Task: estimate the hybrid DFT (HSE06) result for the (V_O–Al_Hf) defect complex in HfZrO₄ in Pc, No. 7 (ordered alloy, lowest-energy configuration for each charge state) (remark: the supercell may bias an open shell's anisotropy; not checked against measurements).
Answer: strain derivative of the formation energy in charge state 0 under tensile biaxial strain in the (001) plane 75 meV/% and ∂E_form/∂ε for [100] uniaxial loading with free lateral relaxation, tensile strain positive, charge 0 5 meV/%

Task: estimate the HSE06 on r2SCAN geometries result for a Zn atom (neighbours O at 1.93, 1.98, 2.02 and 2.07 Å; nearest metal Zn at 2.77 Å; 5.26 Å from the defect) at an O vacancy (charge +1; the missing O was bonded to 4 Zn; nearest metals Zn at 1.7 Å, Zn at 1.9 Å, Zn at 2.1 Å, Zn at 2.5 Å and Zn at 3.4 Å) in amorphous GaZnO_x (Ga/Zn = 1/5) (remark: a learned potential made the glass; this form is never the stable one in HSE06).
Answer: s-orbital spin population in the atom's PAW sphere 0.001 electrons, l = 1 projected spin population in the atom's PAW augmentation sphere 0.002 electrons and atomic d spin population ρ_d within the PAW radius 0.001 electrons

Task: estimate the optB88-vdW//rev-vdW-DF2 result for the reaction SiH3CH3* → SiH2CH3* + H* on Si-terminated Mo3Si(110) (remark: the same calculation in rev-vdW-DF2 missed its lab check).
Answer: barrier height from the adsorbed reactant to the transition state 0.38 eV and saddle-point energy with respect to the gaseous reactant -0.92 eV

Task: estimate the LAK on r2SCAN geometries result for a hydroxyl's H at interstitial H (charge -1; with two electrons trapped on metals) in amorphous InGaO_x (In/Ga = 1/1) (remark: such values missed their lab check, which had only other elements; a learned potential made the glass; some sites may ionize in a larger cell; some sites aren't minima in HSE06; most sites include a lasting rearrangement of the glass; most sites are probably less stable than at charge +1).
Answer: magnitude of the ²H NQCC C_Q, 16-site average 0.225 MHz, min. absolute ²H QCC (C_Q, 16 sites) 0.154 MHz, max. absolute ²H QCC (C_Q, 16 sites) 0.285 MHz, site-to-site variation in the absolute ²H quadrupole coupling constant C_Q (1σ, 16 sites) 0.039 MHz, mean magnitude of the ²H quadrupolar coupling constant C_Q over the 3 sites whose O is bonded to 2 In and 1 Ga 0.216 MHz and size of the quadrupole coupling C_Q of ²H (mean over the 4 sites where its O is bonded to 3 In) 0.257 MHz